crystal, symmetry, system, functional, result
tetragonal Ir4Pt2NiRhAl4, I4mm, -, WC, N(E) within ~0.4 eV of EF 0.856 states/eV per atom
orthorhombic aluminum niobium carbide AlNb2C2, Immm, -, MACE-MPA-0 (machine-learned potential), min. optical phonon freq. at Γ (imag. as negative) 139.9 1/cm
trigonal Rh2In2Sn intermetallic, P-3m1, +1.5% biaxial strain in the (0001) plane, mBEEF, "N(E) within ~0.2 eV of EF 0.435 states/eV per atom; E_strained − E_unstrained 8.075 meV/atom; average in-plane normal stress (+ tensile, − compressive) 3.950 GPa"
LiHBrI, Pm, -, hybrid DFT (HSE06), computed lowest direct band-gap energy E_dir 4.640 eV